Computed values

Crystal & Space group & observed & Theory & E_f [eV atom⁻¹] \\
\hline
Ca9Ag4Si5 & P4/mmm & - & r²SCAN & -0.32 \\
CsIn₃O₅ & Pnma, No. 62 & - & r²SCAN & -1.80 \\
LiSiB₃ & R3̄m, No. 166 & - & GGA-PBE & -0.14 \\
ZnPt(CN)₃ & P2₁/m, No. 11 & - & r²SCAN & 0.27 \\
BaSbBr & Pnma & - & vdW-DF3-opt2 & -1.50 \\
HfAl₂ & Fd3̄m, No. 227 & - & r²SCAN & -0.51 \\
rubidium hexafluoronickelate(IV) (Rb₂NiF₆) & Fm3̄m, No. 225 & - & r2SCAN+U & -2.42 \\
CsPdMoF₆ & Imma, No. 74 & - & r2SCAN+U & -2.43 \\
Sr₅Pd₂Pb & I4/mcm, No. 140 & - & r²SCAN & -0.59 \\
As2TeSe2 & P21/c & - & r2SCAN+rVV10 & -0.10 \\
dilithium metasilicate (Li₂SiO₃) & Cmc2₁, No. 36 & formation enthalpy = -1648.1 kJ/mol (298 K) & HSE06 & -2.63 \\
Pr₃Si₂O₈Cl & C2/c, No. 15 & - & r²SCAN & -3.45 \\
YMgAg & P6̄2m, No. 189 & - & r²SCAN & -0.28 \\
TiNb₂Br₆ & P1, No. 1 & - & r2SCAN+D4 & -1.13 \\
Hg₃Au₂S₄ & Pban, No. 50 & - & r2SCAN+rVV10 & -0.14 \\
Ta6TeSe2 & C2/m & - & r2SCAN+rVV10 & -0.44 \\